Computed values

According to r2SCAN ΔSCF on r2SCAN+rVV10 geometries, a surface Zn atom (bonded to 4 O; 1.3 Å below the adsorbate-free surface's top heavy atom; one of 2 alike) beside the adsorbed product of the step O-ZnEt* + N2O → O-Zn(OEt)* + N2 (earlier: ZnEt2 binds at O-H and loses Et as C2H6) on (0001)-oriented wurtzite-phase ZnO, surface-hydroxylated to 5.6 bridging OH groups/nm² (θ = 0.92 nm⁻²) (remark: its lab check passed, but had no case like this; the slab has an unscreened polarization field; the slab's own field lowers the top's lines by roughly 0.2 eV against the substrate's; its calibration, in a metal, may not carry over; the product may have lower forms) has a Zn 2p3/2 core-level binding energy (CLBE, from the surface's pre-adsorption vacuum level, aligned to one measured peak) of 1024.45 eV.